Computed values

Sc₃As₂Te (C2/m, #12); PET-MAD-S 1.6 (machine-learned potential); atomic volume: 22 Å³/atom
YScCu₂ (P4/mmm, #123); DFT-r2SCAN; atomic volume: 19 Å³/atom
Ga₂AlB₂As₅ (Cm, #8); DFT-HSE06; atomic volume: 19 Å³/atom
Ti₃Zn₂N (P4₁32, #213); PET-MAD-S 1.6 (machine-learned potential); atomic volume: 13 Å³/atom